Q: What does r²SCAN give for V12Sn3As [Pmmm, no. 47]?
A: The calculated electronic band gap E_g with SOC included is 0.00 eV.

Q: What does r²SCAN+rVV10 give for LiBaUTe3 [Cmcm, no. 63]?
A: The calculated electronic band gap E_g with SOC included is 0.00 eV.

Task: estimate the HSE06 result for Nb2PtSe4S2 [C2/m, no. 12].
Answer: calculated electronic band gap E_g with SOC included 0.00 eV

Task: estimate the r²SCAN result for TaNb4Mo5 [P4/mmm, no. 123].
Answer: calculated electronic band gap E_g with SOC included 0.00 eV

Q: What does r²SCAN give for Ir4Ge3Si [Pm]?
A: The calculated electronic band gap E_g with SOC included is 0.00 eV.

Q: What does r²SCAN give for CsNa4Au3F12 [Im-3, no. 204]?
A: The calculated electronic band gap E_g with SOC included is 0.00 eV.

Q: What does HSE06 give for Pt2Ge [P4/nmm, no. 129]?
A: The calculated electronic band gap E_g with SOC included is 0.00 eV.

Task: estimate the HSE06 result for LiBa4Sb3O12 [Im-3m, no. 229].
Answer: calculated electronic band gap E_g with SOC included 3.51 eV

Q: What does r²SCAN give for Y2Fe2RhIr2B4 [Fmmm]?
A: The calculated electronic band gap E_g with SOC included is 0.00 eV.

Q: What does r²SCAN give for Sc6IrCu2 [Immm]?
A: The calculated electronic band gap E_g with SOC included is 0.00 eV.

Q: What does r²SCAN give for Ta2Nb3O12 [Pbcn, no. 60]?
A: The calculated electronic band gap E_g with SOC included is 0.00 eV.

Q: What does r²SCAN+rVV10 give for Cs8Au3HBr4 [R-3m, no. 166]?
A: The calculated electronic band gap E_g with SOC included is 2.40 eV.

Q: What does r²SCAN give for TiW2 [Fmmm]?
A: The calculated electronic band gap E_g with SOC included is 0.00 eV.

Q: What does r²SCAN+rVV10 give for La4TeSeS2 [P2/m]?
A: The calculated electronic band gap E_g with SOC included is 0.00 eV.

Q: What does r²SCAN give for Y2Mg3Au4 [P-3m1, no. 164]?
A: The calculated electronic band gap E_g with SOC included is 0.00 eV.

Task: estimate the r²SCAN result for Y2AuIn [Amm2].
Answer: calculated electronic band gap E_g with SOC included 0.00 eV